PBEsol predicts that InAlN2 (P3m1) (+3% uniaxial strain along [0001], other dimensions held) has an avg. NN distance rNN of 1.995 Å, a min. N–1NN distance of 1.900 Å and a d_max from N to its first coordination shell of 2.225 Å.
r2SCAN predicts that ordered Tl3Si0.5Ge0.5F7 (Cmmm) (+2.4% biaxial strain in the (100) plane, other dimensions held) has an avg. NN distance rNN of 2.162 Å, a min. Si–1NN distance of 1.703 Å and a d_max from Si to its first coordination shell of 1.706 Å.
PBE gives an atomically thin sheet of nickel(II) oxide (on the lattice of SnO) an avg. NN distance rNN of 1.925 Å, a z_max − z_min of the atomic positions of 0.008 Å and a mean distance d_avg of the 4 nearest atoms from the Ni site of 1.925 Å.
PBEsol gives GaAlO3 (R32) (+2% biaxial strain in the (0001) plane, other dimensions held) an avg. NN distance rNN of 1.927 Å, a min. Al–1NN distance of 1.903 Å and a d_max from Al to its first coordination shell of 2.007 Å.